[r²SCAN+rVV10] C₁₁H₁₅BO₃ (#2): nearest neighbours (H–O) = 0.98 Å, nearest neighbours (C–H) = 1.08 Å, nearest neighbours (C–O) = 1.23 Å, nearest neighbours (B–O) = 1.36 Å, nearest neighbours (C–C) = 1.38 Å